compound & case & method & Hirshfeld charge on the less positive Si at the reaction site in the product [e] & Hirshfeld charge on the more positive Si at the reaction site in the product [e] \\
\hline
formation of CH$_3$SiH$_2$SiCl(CH$_3$)CH$_3$ from SiCl(CH$_3$)$_3$ and SiH$_2$ via gas-phase insertion & - & ωB97X-D3(BJ) & 0.22 & 0.28 \\
gas-phase reaction SiCl(CH3)3 + cyclo[OSiH2OSiH2OSiH2OSiH2] → Si(CH3)3(OSiH2OSiH2OSiH2OSiH2Cl) & second reactant: a molecular model of a siloxane ring of four Si; surface modeled: silica & ωB97X-D3(BJ) & 0.43 & 0.45 \\
gas-phase reaction Si(CH3)3(NHSi(CH3)3) + cyclo[OSiH2OSiH2OSiH2] → Si(CH3)3(NHSiH2OSiH2OSiH2OSi(CH3)3) & second reactant: a molecular model of a siloxane ring of three Si; surface modeled: silica & ωB97X-D3(BJ) & 0.44 & 0.46 \\